Calculated properties

Formula; Symmetry; System; Functional; Remark; Result
NiHf2N2; #139; -; the Boltzmann equation for a metal (r²SCAN, scaled by Ziman's formula, with PBEsol's spin-orbit correction); -; phonon-limited resistivity at 77 K from the Ziman formula (r2SCAN, including any spin-orbit correction) 2.11 uOhm cm
In2O(PO4); #2; -; r²SCAN+rVV10; -; magnetic moment per atom 0.0 Bohr magnetons per atom
beta-FeMoO4; -; -; r²SCAN+U; -; "maximum magnetic moment on an individual atom 3.46 Bohr magnetons; Js 0.00 T; energy advantage of parallel spin alignment over the best alternative arrangement -1 meV per magnetic atom"
Ba4Nb25O40; P2/m; -; DFT-PBEsol; -; "G 90 GPa; modulus of elasticity in tension 232 GPa"
Hf6N; #162; -; the Boltzmann equation for a metal (on r²SCAN's electron-phonon coupling, with PBEsol's spin-orbit correction); -; "electron λ_mfp (300 K, r2SCAN, any SOC correction applied) 3.3 nm; phonon contribution to the electrical resistivity at 300 K at the r2SCAN level, with any spin-orbit coupling (SOC) correction included 88.13 uOhm cm; r2SCAN resistivity of a square wire of width 8 nm at 300 K, including any spin-orbit correction 73.5 uOhm cm; τ_Drude (300 K, r2SCAN, SOC-corrected where applicable) 10.3 fs; ratio of the largest to the smallest principal resistivity 1.98; intrinsic (phonon-limited) resistivity along the easy transport direction at 300 K 59.04 uOhm cm"
BaGe2O5; Cmce; -; DFT-HSE06; -; computed E_gap 4.0 eV
Tm4S3; #166; -; r²SCAN+rVV10; 4f levels left out; computed E_gap 0.0 eV
cubic pyrochlore Tb2Ge2O7; -; -; Boltzmann equation in r²SCAN; -; "relative coherence contribution to the lattice thermal conductivity at 300 K (BTE, r2SCAN) 9.83 %; anisotropy factor κ_lat(max)/κ_lat(min) at T = 300 K from the BTE with the r2SCAN meta-GGA 1.00; 300 K lattice thermal conductivity (LTC) in the lowest-κ direction from r2SCAN Boltzmann transport calculations 5.96 W/(m K); average frequency-normalised phonon linewidth at 300 K (Boltzmann transport, r2SCAN) 2.46 %; average κL (r2SCAN, 300 K) 5.96 W/(m K)"
CaCu5-type SrCu5; -; -; optB86b-vdW; -; formation enthalpy -0.1 eV/atom
MgAlCrO4; Imma; temperature: 300, mass of: Cr, mass: 27.0; Boltzmann equation in r²SCAN, with Cr's mass set to 27; without scattering by spins; "average lattice thermal conductivity at 300 K (BTE, r2SCAN) with the atomic mass of one element changed 43.40 W/(m K); lattice thermal conductivity along the most conductive direction at 300 K (BTE, r2SCAN, atomic mass of one element changed) 45.92 W/(m K); smallest principal component of the lattice thermal conductivity tensor at 300 K from the Boltzmann transport equation with r²SCAN and a modified mass for one element 39.96 W/(m K); lattice thermal conductivity anisotropy κ_max/κ_min at 300 K with one element's mass changed (BTE, r2SCAN) 1.15; isotopically pure average lattice thermal conductivity at 300 K (r2SCAN, BTE, one element's mass changed) 44.14 W/(m K); r2SCAN phonon thermal conductivity in the a direction at 300 K from Boltzmann transport theory with one element's mass artificially altered 39.96 W/(m K)"
TaSb3O8; #7; -; DFT-r2SCAN; -; magnetic moment per atom 0.0 Bohr magnetons per atom
pseudobrookite-type Sc2TiO5; -; temperature: 300; r²SCAN+U; -; "lattice thermal conductivity along the most conductive direction at 300 K (BTE, r2SCAN+U) 11.02 W/(m K); average κL at 300 K without isotope scattering (r2SCAN+U, phonon BTE) 10.11 W/(m K); 4-phonon to total scattering rate ratio τ_4ph⁻¹/τ_tot⁻¹ for heat-carrying modes (phonon BTE, r2SCAN+U, 300 K) 7.3 %; phonon mean free path at 50% cumulative lattice thermal conductivity at 300 K (BTE, r2SCAN+U) 49.4 nm; κL along a at 300 K (BTE, r2SCAN+U) 10.41 W/(m K); b-axis κL at 300 K from the phonon BTE with r2SCAN+U 8.85 W/(m K)"